Simulation summary

Calculations on MgMnO4H2 in P2_1/c with r2SCAN+rVV10 yield a volume per atom of 7.6 Å^3/atom.